Simulation summary

PrCuCd(0001) [P-62m, No. 189], Cu2Cd3-terminated, with Pr3Cu beneath and, on the other side, Pr3Cu-terminated, with Cu2Cd3 beneath / r2SCAN meta-GGA / averaged surface energy E_surf 1.10 J/m² / average isotropic surface stress (positive = tensile) 0.8 N/m
α-Si3N4 [P31c], interstitial Ta / HSE06 hybrid DFT / photoluminescence linewidth at 300 K for recombination of a conduction-band electron with the defect in charge state +2 0.53 eV
orthorhombic CaZrO3, O self-interstitial (O_i) / r2SCAN with HSE06 band edges / charge-state transition level (0/-2) referenced to the VBM 2.75 eV / charge-state transition level (0/-2) under the CBM 2.89 eV
Li8Nb2O9 [P-1, No. 2], O self-interstitial (O_i) / r2SCAN with HSE06 band edges / charge-state transition level (-1/-2) referenced to the VBM 2.47 eV / charge-state transition level (-1/-2) under the CBM 2.47 eV